Simulation summary

Ba2IrO5 (Pnma) by r²SCAN => formation energy per atom -2.07 eV per atom
cadmium diarsenide (I4_122), neutral As vacancy, under arsenic-rich conditions by r²SCAN+rVV10 => E_f (unrelaxed) 2.77 eV
CuAu-I ordered In0.5Ga0.5As, Ga vacancy, ordered alloy phase by HSE (remark: v_Ga can rearrange into a lower defect) => ε(−1/−2) − E_v 0.33 eV, E_c − ε(−1/−2) 0.30 eV, ε(−2/−3) − E_v 0.55 eV, E_c − ε(−2/−3) 0.08 eV
CrNbF6(110) (I4/mmm), outermost layer half a plane of F, subsurface CrNbF4 by r²SCAN+U => sphere-integrated magnetic moment of the topmost niobium atoms 0.43 μ_B, sphere-integrated magnetic moment of the topmost chromium atoms 3.09 μ_B
ZnPtF6 (R-3), O-for-F substitution by r²SCAN with HSE06 band edges => ε(+1/0) − E_v 1.05 eV, E_c − ε(+1/0) 3.31 eV, ε(0/−1) − E_v 3.17 eV, E_c − ε(0/−1) 1.19 eV
BiInSe3 (R3m), Pb-for-Bi substitution, in the growth limit that most favours this defect by r²SCAN+rVV10 with HSE06 band edges => defect formation enthalpy with the Fermi energy at midgap 0.08 eV
Sr(VO)2(AsO4)2(011) (P2_12_12_1), outermost layer O3As (out of O5As), subsurface O, As (out of OAs2) and O, from the bulk band edges by HSE => ionization potential 7.31 eV
AlB2-type molybdenum diboride(0001), outermost layer half a plane of Mo, subsurface 2 B by r²SCAN => surface formation energy 2.07 J/m^2
dicobalt boride (I4/mcm), dilute Al solute by r²SCAN (remark: it replaces Co; with a chemical potential of 0.0 eV for the replaced atom) => dissolution energy from the elemental solute -0.53 eV
PrY3S6(100) (P2_1/m), outermost layer S, subsurface Y, from the bulk band edges by r²SCAN (remark: 4f levels left out) => EA 3.95 eV
C15 CaPt2(100) (Fd-3m), outermost layer half a plane of Ca, subsurface 2 Pt by r²SCAN => surface formation energy 1.38 J/m^2
Pb3ZrTi2O9 (Pmm2), O vacancy, Wyckoff 1d, x = 0.5, y = 0.5, z = 0.11, most favourable chemical potentials for this defect by r²SCAN with HSE06 band edges => ΔE_f(q = +2) with the Fermi energy at the VBM -2.84 eV